DFT results

RPBE//rev-vdW-DF2 run on reaction AlH2(Cp)* → AlH2* + (Cp)* on Al-terminated γ-TiAl(110) (remark: this method puts whole depositions too far uphill; a bond is so stretched that an adsorbate may be little more than its pieces) finished: ΔE_rxn (species adsorbed separately) = 0.41 eV